PBE gives CoRu2Hf3As3 in Amm2 (under biaxial strain of +0.75% in the (001) plane) a near-Fermi-level density of states (DOS, window half-width ≈ 0.2 eV) of 0.500 states/eV per atom, an elastic strain energy of 1.529 meV/atom and a direction-averaged in-plane stress σip (positive for tension) of 2.322 GPa.

PBE gives PtNi3Si4 in Pm (+2.4% biaxial strain in the (010) plane, other dimensions held) a near-Fermi-level density of states (DOS, window half-width ≈ 0.2 eV) of 0.314 states/eV per atom and a direction-averaged in-plane stress σip (positive for tension) of 7.858 GPa.